Crystal; Case; Method; Remark; Result
0.25 ML O(fcc)/Ir(111)-(2×2); "surface Ir atom (bonded to 9 Ir, and to I of the adsorbate; 1.2 Å below the adsorbate-free surface's top heavy atom; one of 3 alike) beside intact adsorbed HfI4, adsorption density 0.98 nm⁻²"; r²SCAN+rVV10; "partly dissociated, with a bond stretched by over 18%; at best metastable, as a reacted form is lower; a bond of the surface opens"; "smallest bond length d(Ir–Ir) 2.67 Å; upper end of the Ir–Ir bond-length range 2.77 Å; r(Ir_surf–I_ads) 2.72 Å"
monoclinic hafnium(IV) oxide; Ca on the Hf site, charge -2, atom: Hf with 7 O at 2.00 to 2.26 Å, 3.3 Å from the defect; r2SCAN; -; "QTAIM atomic charge of Hf in the ground state 2.63 e; Bader charge difference Δq of Hf (defective minus pristine crystal) -0.02 e"
Pca21-phase ZrO2 doped with 6.25% Gd and 3.12% Ge (cation-site basis) and containing 1.56% compensating O vacancies (O-site basis); unstressed, disorder represented by a single Zr29Gd2GeO63 quasirandom cell; LDA; not checked against measurements; "unit-cell edge length a 5.207 Å; unit-cell edge b 5.040 Å; lattice parameter c 5.061 Å"
gaseous Al(acac)⁻; doublet, anion of: (acetylacetonato)aluminium; ωB97X-D3(BJ); -; energy of zero-point vibrations 3.013 eV
gas-phase reaction AsBr3 + H2O → AsBr2(OH) + HBr; -; r²SCAN-D4//PBE0-D3(BJ); not checked against measurements; 298 K reaction enthalpy 30.6 kJ mol⁻¹
Si44N62H26 model of a-SiN:H with 20% hydrogen content; reaction Si-H + NH3 → Si-NH2 + H2 of one molecule with one Si-H bond, min. found across such bonds; r²SCAN+rVV10; "barely checked against measurements; the glass is a bond-switching model; probably about 0.2 eV too low, to judge by coupled cluster on molecules"; TS energy (relative to the isolated molecule and bare glass) 0.77 eV
clean Ru(0001) surface; "bis(ethylcyclopentadienyl)ruthenium adsorbed on a full inhibitor layer of butanethiol (bound by BuSH → C4H9S* + ½ H2; 5.7 per nm²), less one molecule per cell,, supercell area of 1.57 nm²"; transition-state theory on r²SCAN+rVV10; "not checked against measurements; with estimated vibrations"; "Arrhenius desorption activation energy of the intact molecule at 250 °C 0.57 eV; base-10 logarithm of the Arrhenius A factor for non-dissociative desorption in s⁻¹ at 250 °C 18.2; log10 k_des (k_des in s⁻¹) for desorption of the intact molecule at 150 °C 11.5; log10 k_des (k_des in s⁻¹) for desorption of the intact molecule at 250 °C 12.8"
elementary step SiI2* + * → SiI* + I* on CoSi2(111) with Si termination; -; RPBE//rev-vdW-DF2; not checked against measurements; energy change of the surface reaction, each species adsorbed on its own -0.51 eV